Within r²SCAN, an extra B atom in amorphous TaN (mean over cells) (remark: not checked against measurements; the glass itself settled at a site, which makes this unsure; a most stable site has a host atom moved to another place, and a lower one may have been missed; a learned potential made the glass) is found to have a ΔE_ZPE for the activation energy of diffusion of -0.03 eV.